DFT results

Crystal  Symmetry  Theory  net spin moment [μB/atom]
orthorhombic Tl₂Te₂Br  Amm2  r2SCAN+rVV10  0.00